Calculated properties

ferroelectric LiNbO3 in R3c, Bi on Nb's site by DFT (r2SCAN) (remark: this charge state isn't settled) => Bader charge of the Bi atom in charge state +4 2.56 e